With BEEF-vdW, we obtain for Co$_3$CuAl$_4$ (space group P4/mmm, No. 123) a density of states within about 0.2 eV of the Fermi level of 0.377 states/eV per atom. Calculations on the (100) surface of MnAu2Ag (space group I-4m2) (4.0 Å film) with HSE06 hybrid DFT (remark: doubtful: it includes the strain energy of another functional's geometry) yield a surface energy of 1.1 J/m². Calculations on Hf$_5$CN$_4$ (space group I4/mmm, No. 139) with r2SCAN meta-GGA (remark: doubtful) yield a density of states within about 0.4 eV of the Fermi level of 0.248 states/eV per atom. Calculations on ordered BaMg$_2$In$_{1.5}$Ga$_{0.5}$ (space group C222, No. 21) with DFT (PBEsol) yield a lattice constant a of 6.786 Å, a lattice constant b of 6.812 Å and a lattice constant c of 12.20 Å. Calculations on the (111) facet of Y$_6$In$_2$N (space group Fm-3m, No. 225) (5.5-Å-thick slab) with r2SCAN meta-GGA yield a surface energy of 1.1 J/m². With rVV10, we obtain for a neutral missing Ta atom (Va_Ta) (site 2 of 2) in tantalum tungsten vanadium sulfide Ta2WVS8 (space group Pmm2) (24-atom cell, from the pure elements) a formation energy of 4.9 eV. Calculations on the (110) facet of NbVFe$_2$ (space group P4/mmm, No. 123) (5.9-Å-thick slab) with DFT (PBEsol) (remark: doubtful) yield a magnetic moment of 0.3 μB per atom. Calculations on CaY2Pd (space group P4/mmm) with HISS yield a density of states within about 0.4 eV of the Fermi level of 0.706 states/eV per atom. Calculations on the point defect Cd$_\text{Mg}$ in CaMgIn (space group I4/mmm, No. 139) (1-in-10 replacement) with r2SCAN meta-GGA yield a substitution energy of -0.1 eV. With DFT (PBEsol), we obtain for the (11-20) facet of Co$_3$Cu$_2$Al$_2$ (space group R3m, No. 160) (3.9-Å-thick slab) a computed band gap of 0.0 eV. Calculations on the (110) facet of IrRh$_2$Al$_3$ (space group P4/mmm, No. 123) (8.4-Å-thick slab) with HSE12 yield a computed band gap of 0.0 eV. Calculations on a neutral Bi vacancy in Bi2AsSe (space group R-3m) (28-atom cell, from the pure elements) with DFT (PBEsol) yield a formation energy of 0.1 eV.